Task: estimate the HSE06 ΔSCF on r²SCAN+rVV10 geometries result for a surface Zr atom (bonded to 6 O, and to N of the adsorbate; 1.0 Å below the adsorbate-free surface's top heavy atom) beside intact adsorbed SiMe2(NMe2)2 on bare, unpassivated (-111) surface of the monoclinic polymorph of ZrO2 (coverage = 0.75/nm2) (remark: its lab check passed, but had no case like this; less sure for a transition metal in a compound).
Answer: EB(Zr 3d5/2) − EB(substrate Zr 3d5/2) 0.18 eV